Computed values

Calculations on zinc iodide (P3̄m1) with rVV10 (remark: without LO-TO splitting) yield a top zone-centre optical mode of 148 cm^-1.
Calculations on chalcopyrite silver indium sulfide (uniaxial ε_[100] = +2%, ε⊥ = 0) with PBEsol (remark: without LO-TO splitting) yield a top zone-centre optical mode of 305 cm^-1.
With PET-OMat-S (machine-learned potential), we obtain for Ba₂Zn (Amm2) (remark: doubtful: it relaxed to a cell whose proportions differ from the given one's by over 8%; without LO-TO splitting) a top zone-centre optical mode of 93 cm^-1.
Calculations on ZnTlAs₃O₆ (R3) with r2SCAN (remark: without LO-TO splitting) yield a top zone-centre optical mode of 809 cm^-1.